Calculated properties

rigid-ion Morse (force field) gives TiGeO₄ (space group Cmmm) a cell volume per atom of 9.9 Å^3/atom.

LDA predicts that GaBa₂SbO₆ (space group Fm-3m) has a lowest ω_opt(Γ) (< 0 if imaginary) of 134.0 cm⁻¹.

optB86b-vdW predicts that PtMg₂BaSi (space group I4mm) has a cell volume per atom of 23.1 Å^3/atom.

PET-MAD-S 1.6 (machine-learned potential) gives WRu3Si4 (space group R3) (+1.5% shear strain between [11-20] and [1-100]) a ΔE vs. the undeformed cell of 0.969 meV/atom and a τ of 1.497 GPa.